With r²SCAN+rVV10, we obtain for HCl adsorbed on silanol-terminated α-quartz SiO2(0001), 9.7 geminal Si–OH nm⁻² (undissociated, 0.70 molecules/nm²) a deformation energy of the surface of 0.26 eV, a deformation energy of the adsorbate of 0.05 eV, an interaction energy of the deformed adsorbate and surface of -0.62 eV, a nonlocal dispersion term of the adsorption energy of -0.09 eV, a zero-point energy change on adsorption of 0.06 eV and a highest harmonic wavenumber of the adsorbate of 2223 cm-1.